Within PW6B95-D3(BJ)//ωB97X-D3(BJ), the gas-phase oxidative-addition pathway from MoCl4 + Cl2 to MoCl6 (remark: the same calculation in ωB97M-V missed its lab check on activation energies) is found to have a H(TS) − H(separated reactants) at 298 K on the triplet (S = 1) surface of 63.9 kJ mol⁻¹. Within PBE0-D3(BJ)//ωB97X-D3(BJ), the gas-phase oxidative addition Rh(EtCp) + HI → RhH(EtCp)I (remark: the same calculation in ωB97M-V missed its lab check on activation energies) is found to have a H(TS) − H(separated reactants) at 298 K on the triplet (S = 1) surface of -74.0 kJ mol⁻¹. the gas-phase oxidative-addition pathway from Mo(CH2CHCHCH2)2 + CH3CH2I to Mo(CH2CHCHCH2)2(C2H5)I was studied in r²SCAN-D4//ωB97X-D3(BJ) (remark: the same calculation in ωB97M-V missed its lab check on activation energies; backside and radical paths weren't searched), where its H(TS) − H(separated reactants) at 298 K on the triplet (S = 1) surface equals 16.1 kJ mol⁻¹. the gas-phase protolysis Pt(CH2CHCH2)2 + CH3SH → Pt(CH2CHCH2)(CH3S) + CH3CHCH2 was studied in PBE0-D3(BJ)//ωB97X-D3(BJ) (remark: the same calculation in ωB97M-V missed its lab check on activation energies; the saddle lies below the separated products), where its enthalpy barrier at 298 K with respect to the free reactants on the singlet potential energy surface equals -13.2 kJ mol⁻¹.